Computed values

| compound | space group | case | functional | remark | result |
|---|---|---|---|---|---|
| Co₂Cu₃Hf₃ | P31m, No. 157 | Rh_Co, substituted fraction x = 1/6 | DFT-PBEsol | - | electronic density of states near the Fermi level (within about 0.4 eV) 0.756 states/eV per atom |
| NdO2 | C2/m | - | PET-OMat-S+D3(BJ) (machine-learned potential) | - | atomic volume 15 Å³ per atom |
| AgAuCl₄Cs₂F₂ | Fmmm, No. 69 | - | DFT-PBEsol | doubtful: the cell and its end members may not have kept one structure | excess enthalpy over a mechanical mixture of I4/mmm Cs₂AgAuF₆ and I4/mmm Cs₂AgAuCl₆ 25.04 meV atom⁻¹ |
| Co₄NaO₈Y | F4̄3m, No. 216 | neutral Y_Co, relative to the pure elements, supercell of 28 atoms | DFT (LDA) | doubtful: it includes the strain energy of another functional's geometry | energy of formation -5.9 eV |
| Zr3Zn3N | Fd-3m | Al substituting for Zn (12-fold site), 1 in 12 | vdW-DF-cx | doubtful: it includes the strain energy of another functional's geometry | ΔE_sub -0.3 eV |
| Al₂B₄N₃P₃ | C222, No. 21 | neutral V_N (next to 2 B), relative to the pure elements, supercell of 48 atoms | DFT (LDA) | doubtful: it includes the strain energy of another functional's geometry | energy of formation 4.3 eV |
| Ag4Zn3 | P6/mmm | Au substituting for Ag (14-fold site), 25% Au | DFT-HSE06 | doubtful: the cells may differ in a second way, such as a distortion that only some of them made, so their differences needn't come from the stated change | electronic density of states near the Fermi level (within about 0.4 eV) 0.281 states/eV per atom |
| (1 1 0)-oriented AgPd₂W surface | P4/mmm, No. 123 | t_film = 3.9 Å | HSE12s | - | E_vac − E_F 4.5 eV |
| HfSn2S4Se2 | C2/m | sheet, 2 layers | rVV10 | - | hole eff. mass (directional harmonic avg.) 0.238 mₑ |
| BaAg2Ge2 | - | (100) film, about 9 Å thick, with Au for the outermost Ag | DFT-HSE06 | doubtful | electronic density of states near the Fermi level (within about 0.2 eV) 0.409 states/eV per atom |
| K₂Li₂Te₄Zr | C222, No. 21 | Nb_Zr, substituted fraction x = 1/4 | DFT-r2SCAN | - | cell parameter a 6.558 Å; unit-cell edge length b 14.52 Å; unit-cell edge length c 6.547 Å; average distance from the dopant site to its 4 nearest neighbors 2.676 Å; atomic volume change ΔΩ/Ω_0 -0.841 % |
| Mn₃Se₄Te₂ | P3m1, No. 156 | neutral Te_Se (site 1 of 4), calculated in a cell of 36 atoms | DFT-HSE06 | - | maximum atom-resolved spin moment 3.936 μ_B |